{"formula": "1T-PtSSe", "case": "neutral S vacancy, 27-site supercell, all Δμ = 0 relative to the elemental phases", "xc": "PET-MAD-S 1.6 (machine-learned potential)", "remark": "doubtful: it includes the strain energy of another functional's geometry", "formation energy [eV]": 1.9}
{"formula": "InGa2P3", "sg": "P63mc", "case": "neutral Ga vacancy (site 1 of 2), 36-atom cell, from the pure elements", "xc": "DFT-PBEsol", "formation energy [eV]": 4.1}
{"formula": "lanthanum hexaboride", "sg": "Pm-3m, cubic", "case": "neutral B self-interstitial, in the boron-rich limit, using a cell of 28 atoms", "xc": "DFT (LDA)", "remark": "doubtful: it includes the strain energy of another functional's geometry", "formation energy [eV]": 3.9}
{"formula": "NbS7SeTa3", "sg": "P3m1, trigonal", "case": "neutral S vacancy (site 6 of 7), 36-site supercell, all Δμ = 0 relative to the elemental phases", "xc": "PBE+D3(BJ)", "formation energy [eV]": 3.0}
{"formula": "6R-TaS2", "sg": "R3m", "case": "neutral Ta vacancy (site 1 of 2), 24-atom cell, S-rich", "xc": "PET-OMat-S (machine-learned potential)", "remark": "doubtful: it includes the strain energy of another functional's geometry", "formation energy [eV]": 1.5}
{"formula": "CaHf2MgP4", "sg": "P4/mmm, tetragonal", "case": "neutral Mg-on-Hf antisite defect, 64-site supercell, all Δμ = 0 relative to the elemental phases", "xc": "PET-OMAD-S (machine-learned potential)", "formation energy [eV]": 2.2}
{"formula": "galena (lead sulfide)", "case": "neutral Pb-on-S antisite defect, in the sulfur-rich limit, using a cell of 32 atoms", "xc": "SevenNet-0 (machine-learned potential)", "formation energy [eV]": 3.2}
{"formula": "CdMg2O4Zn", "sg": "P4/mmm, tetragonal", "case": "neutral Mg-on-Cd antisite defect, 32-site supercell, all Δμ = 0 relative to the elemental phases", "xc": "PBE+D4", "formation energy [eV]": -4.6}
{"formula": "PtPd3SiGe3", "sg": "Pm", "case": "neutral Ge interstitial, 32-atom cell, from the pure elements", "xc": "PET-OMAD-S (machine-learned potential)", "formation energy [eV]": 2.7}
{"formula": "As2GaIn2P", "sg": "P3m1, trigonal", "case": "neutral As self-interstitial, 24-site supercell, all Δμ = 0 relative to the elemental phases", "xc": "PET-MAD-S 1.6 (machine-learned potential)", "formation energy [eV]": 2.5}
{"formula": "Bi2GeSe2Te2", "case": "neutral Ge vacancy in a sheet, 28-site supercell, all Δμ = 0 relative to the elemental phases", "xc": "MACE-MPA-0 (machine-learned potential)", "formation energy [eV]": 1.0}
{"formula": "SnGe4SeTe4", "sg": "Cm", "case": "neutral Se-on-Te antisite (site 2 of 4), 30-atom cell, from the pure elements", "xc": "DFT (LDA)", "formation energy [eV]": -0.2}
{"formula": "In8PSb7", "sg": "P1, triclinic", "case": "neutral P self-interstitial, 32-site supercell, all Δμ = 0 relative to the elemental phases", "xc": "SCAN", "remark": "doubtful: it includes the strain energy of another functional's geometry", "formation energy [eV]": 2.0}
{"formula": "AsInPd5", "sg": "P4/mmm, tetragonal", "case": "neutral As self-interstitial, 28-site supercell, all Δμ = 0 relative to the elemental phases", "xc": "PET-OMat-S (machine-learned potential)", "formation energy [eV]": 1.6}
{"formula": "CHf2N", "sg": "R-3m, rhombohedral", "case": "neutral Hf vacancy (next to 6 C), 32-site supercell, all Δμ = 0 relative to the elemental phases", "xc": "DFT-PBE", "remark": "doubtful: it includes the strain energy of another functional's geometry", "formation energy [eV]": 7.3}
{"formula": "O9Sc4Y2", "sg": "R3, rhombohedral", "case": "neutral Sc-on-Y antisite defect (7-fold site), 60-site supercell, all Δμ = 0 relative to the elemental phases", "xc": "r²SCAN+D3(BJ)", "remark": "doubtful: it includes the strain energy of another functional's geometry", "formation energy [eV]": 0.3}